First-principles data

With MACE-MPA-0 (machine-learned potential), we obtain for Mo1 Nb1 Ni1 Ta1 (space group F-43m, no. 216) a G_H of 57.43 GPa, a Young's modulus E in the Hill approximation of 158.3 GPa, an elastic stiffness c11 of 271.9 GPa, an elastic stiffness c12 of 189.7 GPa, an elastic stiffness c44 of 71.87 GPa and a Voigt-Reuss-Hill Poisson ratio ν_VRH of 0.379.

Calculations on In1 La1 Sn1 Zn1 (space group Pmmm, no. 47) with PET-OMAD-S (machine-learned potential) yield a G_H of 32.14 GPa, a Young's modulus E in the Hill approximation of 82.39 GPa, a Voigt-Reuss-Hill Poisson ratio ν_VRH of 0.282, a polycrystalline longitudinal sound velocity of 3.755 km s⁻¹, an isotropic aggregate V_S of 2.070 km s⁻¹ and an elastic-constant Debye temperature T_D of 237.3 K.

With r²SCAN, we obtain for Hf1 Pd1 Si1 (space group Pnma, no. 62) a G_H of 101.4 GPa, a Young's modulus E in the Hill approximation of 256.8 GPa, a Voigt-Reuss-Hill Poisson ratio ν_VRH of 0.266, a polycrystalline longitudinal sound velocity of 5.421 km s⁻¹, an isotropic aggregate V_S of 3.059 km s⁻¹ and an elastic-constant Debye temperature T_D of 402.1 K.

Calculations on H4 Rb4 S1 Se2 Te1 (space group Cm, no. 8) with PET-OMat-S+D3(BJ) (machine-learned potential) yield a G_H of 4.36 GPa, a Young's modulus E in the Hill approximation of 11.64 GPa, a Voigt-Reuss-Hill Poisson ratio ν_VRH of 0.334, a polycrystalline longitudinal sound velocity of 2.342 km s⁻¹, an isotropic aggregate V_S of 1.169 km s⁻¹ and an elastic-constant Debye temperature T_D of 127.4 K.

Calculations on ordered La2Sc2Se0.5S0.5 (space group C2/m, no. 12) with SevenNet-l3i5 (machine-learned potential) yield a G_H of 14.24 GPa, a Young's modulus E in the Hill approximation of 38.53 GPa, a Voigt-Reuss-Hill Poisson ratio ν_VRH of 0.352, a polycrystalline longitudinal sound velocity of 3.438 km s⁻¹, an isotropic aggregate V_S of 1.641 km s⁻¹ and an elastic-constant Debye temperature T_D of 184.1 K.

Calculations on BaSr2ZnSi2O8 (space group P-3m1) with GGA-PBEsol yield a G_H of 53.48 GPa, a Young's modulus E in the Hill approximation of 138.2 GPa, an elastic stiffness c11 of 177.7 GPa, an elastic stiffness c12 of 81.30 GPa and an elastic stiffness c13 of 56.14 GPa.

Calculations on MoNi3 (space group P63/mmc) with SevenNet-0 (machine-learned potential) yield a G_H of 59.33 GPa, a Young's modulus E in the Hill approximation of 162.7 GPa, an elastic stiffness c11 of 298.7 GPa, an elastic stiffness c12 of 186.9 GPa, an elastic stiffness c13 of 146.6 GPa and an elastic stiffness c33 of 335.6 GPa.

With PET-OMAD-S+D3(BJ) (machine-learned potential), we obtain for As1 Cl1 I2 Mg1 Zn2 (space group Pm, no. 6) a G_H of 12.28 GPa, a Young's modulus E in the Hill approximation of 32.32 GPa, a largest normal-mode wavenumber at the simulation cell's Brillouin-zone center of 318.3 1/cm, a ΔE_mix vs. Pm Zn3AsClI2 and Pm Mg3AsClI2 of -44.15 meV per atom, a Voigt-Reuss-Hill Poisson ratio ν_VRH of 0.316 and a polycrystalline longitudinal sound velocity of 3.197 km s⁻¹.

Calculations on Rh5 Zn1 (space group Cmmm, no. 65) with PET-OMAD-S (machine-learned potential) yield a G_H of 124.9 GPa, a Young's modulus E in the Hill approximation of 318.9 GPa, a Voigt-Reuss-Hill Poisson ratio ν_VRH of 0.277, a polycrystalline longitudinal sound velocity of 5.823 km s⁻¹, an isotropic aggregate V_S of 3.236 km s⁻¹ and an elastic-constant Debye temperature T_D of 451.1 K.

Calculations on ZrTi3Zn2N2 (space group Pm) with PET-OMat-S (machine-learned potential) yield a G_H of 75.70 GPa, a Young's modulus E in the Hill approximation of 188.4 GPa, a largest normal-mode wavenumber at the simulation cell's Brillouin-zone center of 585.5 1/cm, a ΔE_mix vs. R-3m Ti2ZnN and R-3m Zr2ZnN of 22.62 meV per atom, a Voigt-Reuss-Hill Poisson ratio ν_VRH of 0.245 and a polycrystalline longitudinal sound velocity of 6.192 km s⁻¹.

With PET-OMAD-S (machine-learned potential), we obtain for ordered Mg0.5Hg0.5SnS2 (space group P2/m, no. 10) a G_H of 23.78 GPa, a Young's modulus E in the Hill approximation of 63.59 GPa, a Voigt-Reuss-Hill Poisson ratio ν_VRH of 0.337, a polycrystalline longitudinal sound velocity of 4.089 km s⁻¹, an isotropic aggregate V_S of 2.028 km s⁻¹ and an elastic-constant Debye temperature T_D of 244.9 K.

Calculations on H2 Te1 Zr1 (space group R3m, no. 160) with MACE-MPA-0 (machine-learned potential) yield a G_H of 65.33 GPa, a Young's modulus E in the Hill approximation of 157.2 GPa, an elastic stiffness c11 of 178.2 GPa, an elastic stiffness c12 of 66.38 GPa, an elastic stiffness c13 of 26.78 GPa and an elastic stiffness c33 of 199.6 GPa.